Computed values

Q: What does PBEsol give for the band of the twist of CH2 bonded to two C (one mode per cell) at the reacting site after the step Si-H* + Si(nPr)(OMe)3 → Si-Si(nPr)(OMe)2* + MeOH on Si(100)-(2×1), with one H on each dimer atom (1.2 nm² cell) (remark: not checked against measurements; the product may have lower forms; rough, from few k-points)?
A: The IR intensity per cell summed over both in-plane directions is 5.3 km/mol.

Q: What does r2SCAN+rVV10 give for the band of the bend of OH bonded to Si (mixed with the rock of CH3 bonded to N; the higher in wavenumber of 2 such; one mode per cell) at the reacting site after the step O-H* + SiMe3(NMe2) → O-SiMe2(NMe2)* + CH4 on amorphous SiO₂ with 4.1 OH/nm² (in-plane cell area of 1.5 nm²) (remark: not checked against measurements; one small patch, and a learned potential made the glass; noisy force constants; the product may have lower forms)?
A: The infrared intensity I⊥ (per cell, field perpendicular to the surface plane) is 17 km/mol.